crystal  symmetry  system  method  result
LaHI2  R3m, #160  -  PET-MAD-S 1.6+D3(BJ) (machine-learned potential)  bulk modulus B 21 GPa
PSe2S3F  P1, #1  -  HSE06+D3(BJ)  V/N 23.5 Å³/atom
NbV2C2  R-3m, #166  -  DFT-r2SCAN  lowest zone-centre optic mode frequency (negative when imaginary) 161.2 1/cm
MgPd5  Cmmm, #65  external pressure of 4.5 GPa  DFT-PBEsol  V/N 14.4 Å³/atom
SrLuCuS3  Cmcm, #63  -  DFT-PBEsol  elastic Debye temperature θ_D 251.1 K
Ta  Im-3m  +2.4% uniaxial strain along [111]  DFT-r2SCAN  (ρλ)_ab 4.403 10⁻¹⁶ Ω m²; product of resistivity and electron mean free path along the c direction 4.273 10⁻¹⁶ Ω m²; strain energy 5.496 meV per atom; uniaxial stress σ (positive in tension) 4.613 GPa
SrVO2  C2/m, #12  -  DFT-PBEsol  net magnetization 0.00 μ_B/atom
Cd2OSe  Pnma  -  SOGGA  enthalpy of formation -0.69 eV/atom
Mg3CaO4  Pmmm, #47  -  DFT-r2SCAN  V/N 10.5 Å³/atom
In2GeS  R-3m, #166  using the In2SiS cell parameters  HSE03  calculated band gap 0.00 eV
Mg4Zn3O7  I4/mmm  -1.5% biaxial strain in the (001) plane  DFT-r2SCAN  strain perpendicular to the (001) plane 1.380 %
In4NAs3  Amm2, #38  -  DFT-HSE06  lowest zone-centre optic mode frequency (negative when imaginary) 39.78 1/cm
Pt5Se6Te4  P3m1, #156  -  rVV10  bulk modulus B 59 GPa
B4P2AsSb  P-4m2, #115  uniaxially strained by -4.5% along [001]  DFT-HSE06  calculated min. direct gap 1.205 eV
Ni2AuZn  Cmmm, #65  -  vdW-DF3-opt2  V/N 13.0 Å³/atom
Cd2B  P-3m1, #164  -  DFT (LDA)  V/N 15.1 Å³/atom